DFT results

r²SCAN predicts that the Ti2PSe2(0001) surface [P63/mmc] has a γ_surf of 0.07 J/m^2.
r²SCAN gives the (110) surface of Si3P4 [Pmn21] a γ_surf of 0.91 J/m^2.
r2SCAN+rVV10 predicts that Cs2LiAlAsP [Pbam] has a magnetic moment per atom of 0.00 μB/atom.
r²SCAN gives Cu11ZnGa4 [Pmm2] a mass density of 8.80 g cm⁻³, a formation energy ΔEcp relative to the most competing phases of 12 meV atom⁻¹, a cohesive energy of 3.58 eV/atom and a D(EF) of 0.30 per eV per atom.
HSE06 predicts that Sr2CdIrO6 [P21/c] has a calculated smallest direct gap of 2.06 eV.
r2SCAN+rVV10 gives the bcc Cs(100) surface an E_vac − EF of 1.96 eV. Experiment gives Cs (Im-3m) a work function of 1.9 eV (value at 0 K).
r²SCAN predicts that CoSbTe [Pmn21] has a magnetic moment per atom of 0.00 μB/atom.
r²SCAN predicts that Sr6HfZr2Ge2SiO18 [P-3] has a formation energy of -3.16 eV/atom.
GGA-PBEsol predicts that HfPd2Ag2 [Cmcm] has a calculated band-gap energy of 0.00 eV.
r²SCAN gives Al2IrO6 [P42/mnm] a formation energy of -2.13 eV/atom.
r2SCAN+rVV10 predicts that Rh2Pd6ZnIn7 [P4/mmm] has a bulk modulus K of 153 GPa.
r²SCAN gives AgVMoTeO8 [C2] a bulk modulus K of 49 GPa.
r²SCAN gives the (011) surface of CoNi3Si4 [Pm] a molecular H2O adsorption energy (DFT, r2SCAN) of -0.62 eV.
r2SCAN+rVV10 predicts that the Mg2RhGa(311) surface [Fm-3m] has a γ_surf of 1.10 J/m^2.
HSE06 gives S3O9 [R3m] a calculated band-gap energy of 7.52 eV.
r²SCAN gives the (110) surface of GaAl2P3 [Cmc21] a γ_surf of 0.87 J/m^2.
r²SCAN gives the (001) surface of CuP15 [P-1] a γ_surf of 0.05 J/m^2.
optB88-vdW predicts that Bi2Te3 [P-3c1] has a magnetic moment per atom of 0.00 μB/atom.
r2SCAN+rVV10 predicts that a neutral Nb vacancy in NbCl5 [C2/m] has a net moment change per monovacancy (ΔM_vac) of 1 Bohr magnetons.
r²SCAN predicts that La5Ni3Ga2Si3BrF [R3m] (remark: the magnetic order is undecided) has a magnetic moment per atom of 0.01 μB/atom.
r²SCAN predicts that the Hf11N15(10-1) surface [C2/m] has an E_vac − EF of 5.86 eV.
r²SCAN predicts that Ta12TlGe3C6Se6 [P-62m] has a mass density of 10.57 g cm⁻³, a formation energy ΔEcp relative to the most competing phases of -1 meV atom⁻¹, a cohesive energy of 6.79 eV/atom and a D(EF) of 0.26 per eV per atom.
r²SCAN gives Ta10NbPd [Cmmm] a surface energy of the most stable facet and termination of 1.94 J/m^2, a work function of the most stable termination of the lowest-energy surface of 4.16 eV and a top-view Pd coverage of the most stable facet of 77 %.
r²SCAN predicts that the Ni2BeAl(331) surface [Fm-3m] (spin-paired calculation) has a γ_surf of 2.19 J/m^2.